The (101) surface of WMo6 [No. 139] (9.3 Å slab) was studied in optB88-vdW (remark: doubtful: it includes the strain energy of another functional's geometry), where its γ_surf equals 3.45 J/m².

Within PET-OMAD-S (machine-learned potential), the Sn_Ga defect in In2GaP2As [No. 119] (site fraction 1/5) is found to have a substitution energy of 0.64 eV.

Within r²SCAN, the Pb_In defect in AuCu4In [No. 216] (site fraction 1/4) is found to have a density of states within about 0.4 eV of the Fermi energy of 0.337 states/eV per atom.

The Ge_In defect in indium bismuthide [No. 187] (site fraction 1/18) was studied in GGA-PBEsol (remark: doubtful: the cells may differ in a second way, such as a distortion that only some of them made, so their differences needn't come from the stated change), where its density of states within about 0.4 eV of the Fermi energy equals 0.508 states/eV per atom.

Within r²SCAN, the Ag_Ca defect in calcium pyroniobate [No. 227] (site fraction 1/8) is found to have a lattice constant a of 10.43 Å, a ⟨d_NN⟩ (dopant site, 2-fold coordination) of 2.105 Å and a per-atom volume change ΔV/V_0 of -0.118 %.

Within MS0, the (110) surface of Sr4YTe5 [I4/m] (21.7 Å film) is found to have a density of states within about 0.2 eV of the Fermi energy of 0.327 states/eV per atom.

The (110) surface of CsCl-type OsAl (6.4 Å slab) was studied in HSE (remark: doubtful: it includes the strain energy of another functional's geometry), where its γ_surf equals 2.67 J/m².

The neutral V_Si defect (site 2 of 8) in GeSi8C [No. 44] (supercell of 50 atoms) was studied in GFN1-xTB (tight binding), where its density of states within about 0.4 eV of the Fermi energy equals 0.139 states/eV per atom.